crystal  symmetry  method  remark  ΔE_f [eV/atom]
ZrAuIn  P6₃/mmc  LDA  doubtful: it includes the strain energy of another functional's geometry  -0.49
ScAl₂CNO  R3̄m  rSCAN  doubtful: it includes the strain energy of another functional's geometry  -1.88
PdCuAl₂  Fm3̄m  RPA@r2SCAN  -  -0.56
HfZrSe₂Te₂  Pm  LDA  -  -1.10
Cd₂Zn₂STe₂Se  Pm  PBEsol  -  -0.48
Li₄Zn₄AsP₃  Cm  MACE-MPA-0+D3(BJ) (machine-learned potential)  -  -0.54
CdZn₃O₄  P4̄m2  optB86b-vdW  -  -1.45
TaNbMoSi6  P2  PBEsol  -  -0.60
CaY₂Zn₂Au  I4mm  r2SCAN+D3(BJ)-ATM  -  -0.53
NaCdP  F4̄3m  HSE06  -  -0.35
RbTaSCl₄  C2  r2SCAN+D3(BJ)  -  -1.77
YPt₂Al₃  P6/mmm  HSE06  -  -1.16
Al₃GaN₂PAs  Cm  PBEsol  -  -0.55
Ba₂Ir₂Zn  R3̄m  SevenNet-0 (machine-learned potential)  doubtful: it relaxed to a cell whose proportions differ from the given one's by over 8%  -0.33
BaLa₂Cu  P4mm  WC  -  0.04
ZrTaAlC  P-3m1  HSE06  doubtful: it includes the strain energy of another functional's geometry  -0.71
HgZn₃S₄  P4̄m2  PBEsol  -  -0.64
Sn₇Si  P4̄3m  PBEsol  -  0.05
AlGa₃S₄  C2  r2SCAN  -  -0.75
Hf4TaNbC6  C2/m  HSE06  -  -0.97
Sn2Cd2SeTe3  R3m  r2SCAN+rVV10  -  -0.38
MgPb3Sn2Te6  C2/m  optB86b-vdW  doubtful: it includes the strain energy of another functional's geometry  -0.44
HfSnS2Te2  P3m1  rVV10  -  -0.61
Ga2BAs3  Imm2  TPSS  doubtful: it includes the strain energy of another functional's geometry  -0.12